Computed values

r2SCAN meta-GGA predicts that SiO2 (silicon dioxide) (space group P6_322) (biaxially strained by -0.75% in the (11-20) plane) has an energy relative to the unstrained cell of 0.946 meV/atom and a mean in-plane stress, positive in tension of -1.463 GPa. DFT (PBEsol) gives ordered Si0.5Ge0.25Sn0.25 (space group P-4m2) (+2% (001) biaxial strain, out-of-plane dimension fixed) an energy relative to the unstrained cell of 8.859 meV/atom and a mean in-plane stress, positive in tension of 2.912 GPa. MACE-MPA-0 (machine-learned potential) gives Nb3W2 (space group Fmmm) (+2% (001) biaxial strain, out-of-plane dimension fixed) an energy relative to the unstrained cell of 22.48 meV/atom and a mean in-plane stress, positive in tension of 9.741 GPa. PET-MAD-S 1.6 (machine-learned potential) predicts that Nb4CN3 (space group P-3m1) (-2.4% (11-20) biaxial strain, out-of-plane dimension fixed) has an energy relative to the unstrained cell of 26.75 meV/atom and a mean in-plane stress, positive in tension of -17.35 GPa. PBEsol+D3 gives Cd2SSe (space group P4/mmm) (-1.6% uniaxial strain along [001]) an energy relative to the unstrained cell of 2.351 meV/atom and a uniaxial stress, positive in tension of -2.384 GPa. DFT-LDA predicts that ordered Sc0.25In0.75N (space group Pm-3m) (uniaxial strain ∥ [111]: +2.4%) has an energy relative to the unstrained cell of 6.973 meV/atom and a uniaxial stress, positive in tension of 7.770 GPa. DFT (PBE) predicts that cubic strontium titanium oxide (+1.6% (001) biaxial strain, out-of-plane dimension fixed) has an energy relative to the unstrained cell of 7.146 meV/atom and a mean in-plane stress, positive in tension of 5.962 GPa. DFT (PBEsol) gives a sheet of HfSnS2Se2 (+3% biaxial strain in its plane) an energy relative to the unstrained cell of 17.33 meV/atom and a mean in-plane stress, positive in tension of 2.249 N/m. WC predicts that GaIn3P2As2 (space group Cm) (biaxially strained by +0.8% in the (010) plane) has an energy relative to the unstrained cell of 1.240 meV/atom and a mean in-plane stress, positive in tension of 0.938 GPa. DFT (PBE) gives NaSr2LaTi4O12 (space group P-42m) (+1.6% biaxial strain in the (001) plane, other dimensions held) an energy relative to the unstrained cell of 6.605 meV/atom and a mean in-plane stress, positive in tension of 5.647 GPa. DFT (PBE) predicts that Ti2ZrHfO8 (space group Pmmm) (biaxially strained by -1% in the (001) plane) has an energy relative to the unstrained cell of 4.084 meV/atom and a mean in-plane stress, positive in tension of -5.674 GPa. MEAM (force field) gives L12 Pt3Ti (biaxially strained by +2.4% in the (001) plane) an energy relative to the unstrained cell of 12.70 meV/atom and a mean in-plane stress, positive in tension of 5.134 GPa. SevenNet-0 (machine-learned potential) predicts that VTi2HfS8 (space group Pmmm) (biaxially strained by -2% in the (100) plane) has an energy relative to the unstrained cell of 6.022 meV/atom and a mean in-plane stress, positive in tension of -2.410 GPa. DFT (PBEsol) predicts that Zn3S2Se (space group P3m1) (-4.5% (0001) biaxial strain, out-of-plane dimension fixed) has an energy relative to the unstrained cell of 52.22 meV/atom and a mean in-plane stress, positive in tension of -9.659 GPa. DFT (PBEsol) gives SnGe4SeTe4 (space group Cm) (-2% biaxial strain in the (010) plane) an energy relative to the unstrained cell of 6.998 meV/atom and a mean in-plane stress, positive in tension of -2.206 GPa. DFT (PBE) gives orthorhombic perovskite calcium hafnate (+1.5% (100) biaxial strain, out-of-plane dimension fixed) (remark: doubtful: it includes the strain energy of another functional's geometry) an energy relative to the unstrained cell of -14.81 meV/atom. RPBE gives Ti2NaCAs (space group P4mm) (uniaxial strain ∥ [100]: -3.6%) an energy relative to the unstrained cell of 7.670 meV/atom and a uniaxial stress, positive in tension of -2.866 GPa. GFN1-xTB (tight binding) gives Ge3Si (space group P3m1) (+1.2% uniaxial strain along [11-20]) an energy relative to the unstrained cell of 0.903 meV/atom and a uniaxial stress, positive in tension of 1.060 GPa. PET-MAD-S 1.6 (machine-learned potential) gives ordered Ta0.75Nb0.25Ni2 (space group P3m1) (+3% [0001]/[1-100] shear strain) an energy relative to the unstrained cell of 2.397 meV/atom and a shear stress of 2.053 GPa. PET-OMat-S (machine-learned potential) gives MnCaO2 (space group C2/m) (biaxially strained by -1.6% in the (001) plane) an energy relative to the unstrained cell of 5.082 meV/atom and a mean in-plane stress, positive in tension of -4.089 GPa. DFT (PBEsol) gives AlScGaInO6 (space group R3) (uniaxial strain ∥ [0001]: +1%) an energy relative to the unstrained cell of 0.662 meV/atom and a uniaxial stress, positive in tension of 2.281 GPa. CHGNet 0.3.0 (machine-learned potential) predicts that Ti4CN3 (space group R-3m) (biaxially strained by +1.5% in the (0001) plane) has an energy relative to the unstrained cell of 4.250 meV/atom and a mean in-plane stress, positive in tension of 4.683 GPa. r2SCAN meta-GGA gives ScTaO4 (scandium tantalate) (space group Pc) (biaxially strained by +2% in the (010) plane) an energy relative to the unstrained cell of 4.888 meV/atom and a mean in-plane stress, positive in tension of 4.034 GPa. r²SCAN+rVV10 gives WMoSe2Te2 (space group P-6m2) (-1.2% biaxial strain in the (0001) plane) (remark: doubtful: it includes the strain energy of another functional's geometry) an energy relative to the unstrained cell of 12.52 meV/atom. PET-OMat-S+D3(BJ) (machine-learned potential) gives kesterite Cu2ZnSnSe4 (space group I-4) (+1% biaxial strain in the (001) plane) an energy relative to the unstrained cell of 0.860 meV/atom and a mean in-plane stress, positive in tension of 0.599 GPa. PET-MAD-S 1.6 (machine-learned potential) predicts that B1 potassium iodide (uniaxial strain ∥ [110]: -0.5%) has an energy relative to the unstrained cell of 0.043 meV/atom and a uniaxial stress, positive in tension of -0.065 GPa. PET-OMat-S (machine-learned potential) gives SrLi4 (space group P6_3/mmc) (uniaxial strain ∥ [0001]: -2.4%) an energy relative to the unstrained cell of 0.893 meV/atom and a uniaxial stress, positive in tension of -0.435 GPa. DFT (PBE) predicts that Zn2SiO4 (space group I-42d) (+1.5% biaxial strain in the (001) plane, other dimensions held) has an energy relative to the unstrained cell of 4.254 meV/atom and a mean in-plane stress, positive in tension of 4.141 GPa. SevenNet-l3i5+D3(BJ) (machine-learned potential) gives β-cuprous chloride (uniaxial strain ∥ [11-20]: -2%) an energy relative to the unstrained cell of 0.495 meV/atom and a uniaxial stress, positive in tension of -0.414 GPa. PET-OMat-S (machine-learned potential) gives CdCs2Se2O6 (space group R-3m) (biaxially strained by +1.5% in the (10-10) plane) an energy relative to the unstrained cell of 1.339 meV/atom and a mean in-plane stress, positive in tension of 0.691 GPa. rigid-ion Morse (force field) gives orthorhombic perovskite barium titanium oxide (biaxially strained by +1% in the (001) plane) (remark: doubtful) an energy relative to the unstrained cell of 2.710 meV/atom and a mean in-plane stress, positive in tension of 3.336 GPa. CHGNet 0.3.0+D3(BJ) (machine-learned potential) gives CdZn5O6 (space group Cm) (-4.5% biaxial strain in the (010) plane) an energy relative to the unstrained cell of 19.33 meV/atom and a mean in-plane stress, positive in tension of -4.894 GPa.